BLYP run on Ga₄NP₂Sb(112̄0) slab in P3m1, 3.8 Å thick film finished: electron affinity χ = 3.15 eV
r2SCAN run on InNbO3 in R-3, sheet, 2 layers finished: electron affinity χ = 3.43 eV
r2SCAN+rVV10 run on Se₂Te in C2/m, sheet, 2L finished: electron affinity χ = 4.05 eV
HSE06 run on BaZnTiSe4 in P4/nbm, (100) surface, 16.3 Å film finished: electron affinity χ = 3.76 eV
r2SCAN run on Cd₂O₆WZn(010) slab in P2₁/c, 11.0 Å thick film finished: electron affinity χ = 4.19 eV
r2SCAN run on R-niobium pentoxide(010) slab in C2/m, 3.8 Å thick film finished: electron affinity χ = 3.89 eV; vs lab value: Nb2O5 (phase not stated): electron affinity 4.25 eV (from conduction band minimum versus vacuum)
HSE06 run on AgCd₂GaO₄(100) slab in I4̄2m, 5.1 Å thick film finished: electron affinity χ = 4.99 eV
PBEsol run on Fr₂I₄Sn, (100) film, with a thickness of about 9 Å, orientation given in the ordered crystal's own axes finished: electron affinity χ = 3.44 eV
GAM run on SSe₃TeZn₅(112̄0) slab in R3m, 8.0 Å thick film finished: electron affinity χ = 3.60 eV
PBEsol run on AlGaPSb(010) slab in Cm, 8.2 Å thick film finished: electron affinity χ = 3.90 eV
HSE06 run on Br₂CoO₃Sb₂ in P1̄, sheet, number of layers: 1 (remark: not the ground state) finished: electron affinity χ = 3.35 eV
HSE06 run on Hg₂Se₄TeZn₃(010) slab in Imm2, 4.2 Å thick film finished: electron affinity χ = 3.52 eV
HSE06 run on MoO₄Sn(110) slab in I4₁md, 4.7 Å thick film (remark: not the ground state) finished: electron affinity χ = 3.53 eV
HSE06 run on GeO₆PbTe(112̄0) slab in P312, 10.2 Å thick film finished: electron affinity χ = 4.00 eV
r2SCAN run on rhombohedral CrCl3 in R-3, sheet, 1 layer finished: electron affinity χ = 4.89 eV
SG4 run on Cu2CdGeS4 in I-42m, (100) surface, 5.5 Å film finished: electron affinity χ = 4.50 eV